Simulation summary

DFT-PBE gives the (10-10) surface plane of hexagonal ZrSiC2 [P6_3mc] (11.7 Å film) (remark: doubtful: the cells may differ in a second way, such as a distortion that only some of them made, so their differences needn't come from the stated change) a surface energy of 1.3 J/m².